First-principles data

| crystal | space group | functional | volume per atom [Å³ per atom] |
|---|---|---|---|
| monoclinic C2Cr3Mo2 | C2/m | r2SCAN+rVV10 | 10 |
| monoclinic InMg3Zn | C2/m | r²SCAN | 21 |
| tetragonal MoP2Ti2 | P4/mbm | HSE06 | 14 |
| orthorhombic AgAuCu12Ga2 | Imm2 | PBEsol | 12 |